Calculated properties

PET-OMat-S (machine-learned potential) gives TiWMoCo in No. 44 (uniaxial [010] strain of +0.5%) a cell volume per atom of 14.8 Å³/atom.

DD-r2SCANH gives C38H22 in No. 14 (under an applied pressure of 2 GPa) a calculated minimum direct energy gap of 2.276 eV.

PBEsol predicts that TbOF in No. 129 has a cell volume per atom of 11.7 Å³/atom.

PET-MAD-S 1.6 (machine-learned potential) gives InGaNAs in Pm a frequency of the lowest Γ-point optical mode (negative values denote imaginary frequencies) of 50.15 1/cm.

r2SCAN gives hafnium oxysulfide in No. 198 a cell volume per atom of 15.3 Å³/atom.

PBEsol+SOC predicts that CuC4N6 in No. 136 has a magnetic moment per atom of 0.09 Bohr magnetons per atom.

DSH gives gallium(III) chloride in No. 2 (under an applied pressure of 2 GPa) a calculated electronic band gap of 6.75 eV.

r2SCAN gives AuSnSb in P213 (+3% biaxial strain in the (001) plane, other dimensions held) a mean nearest-neighbor separation of 2.822 Å, a minimum first-shell coordination distance d_min of Sb of 2.818 Å and a distance from antimony to the furthest atom in its first coordination sphere of 2.923 Å.